DFT results

| formula | case | theory | remark | result |
|---|---|---|---|---|
| CH3CH(CH3)OH(ads) → CH3C(CH3)OH(ads) + H(ads) on Ru(0001) at a CH2CHCHCH2 precoverage of 2.0 nm⁻² | slab cell with a surface area of 1.02 nm² | harmonic transition-state theory on rev-vdW-DF2 | this method missed its lab check on clean surfaces' barriers; any barrier to entering the layer is left out; may be too fast, as any rise to the separated fragments isn't counted | base-10 logarithm of the reaction probability per incident gas molecule at 300 °C, if not blocked by the layer -5.5 |
| amorphous In-Ga oxide (In:Ga = 1:5) | O atom (neighbours Ga at 1.87 Å (which has 4 O), Ga at 1.90 Å (4 O), Ga at 2.03 Å (3 O); 2.57 Å from the defect) at an O vacancy holding one H (charge -1; as H on metal; the missing O was bonded to 1 In and 2 Ga; nearest metals In at 1.9 Å, Ga at 2.0 Å, Ga at 2.8 Å, Ga at 3.5 Å and Ga at 3.6 Å) | LAK ΔSCF on r²SCAN geometries | not checked against measurements; a learned potential made the glass; it may ionize in a larger cell; metals trap two of the electrons, and in HSE06 such forms are almost never as stable as charge +1; without the cell's charged background, about 0.2 eV higher per unit of positive charge | O 1s BE shift vs. mean O BE of the defect-free film -0.51 eV |